Calculated properties

According to r2SCAN meta-GGA, K₂BiSbO₆ in R3 (remark: doubtful: it includes the strain energy of another functional's geometry) has an alloy formation enthalpy from the R3̄ parent compounds KSbO₃ and KBiO₃ of 3.142 meV per atom.